Simulation summary

## TaVIr2O8 (Immm), +0.5% biaxial strain in the (001) plane
N12 results
magnetization M: 0.00 μ_B/atom

## tetragonal Zr2RuZn (P4/mmm)
r2SCAN+rVV10 results
density of electronic states g(E) within roughly 0.2 eV on either side of the Fermi level: 0.384 states/eV per atom